We ran HSEsol on CsLuSiS4 (C2/m, no. 12) and found that its volume per atom is 28 Å³/atom.